Crystal	Space group	Functional	Result
Hf6C5	C2/m, #12	DFT (r2SCAN)	bulk modulus 209 GPa
Mg2ZnWN4	I-42m, #121	DFT (r2SCAN)	average electron effective mass 0.53 m₀
Sc4AuSnN2	P-6m2, #187	DFT (r2SCAN)	Fermi-level density of states 0.36 per eV per atom
Ta2Nb3B6	Cmmm	DFT (r2SCAN)	stiffness coefficient c44 246 GPa; stiffness coefficient c55 260 GPa; stiffness coefficient c66 209 GPa